Computed values

* interstitial H near the interface of SiO2 with the polar 4H-SiC faces, (0001) and (000-1), 0.3 Å into the amorphous SiO2 from interface 2, the C face, (000-1), of 4H-SiC against SiO2, bonded to 1 C + 1 Si at charge +1, bonded to 1 Si at charge -1: HISS (remark: one site in one model; the same calculation in HSE06 missed its lab check) ε(+1/0) − E_VBM, 4H-SiC 1.84 eV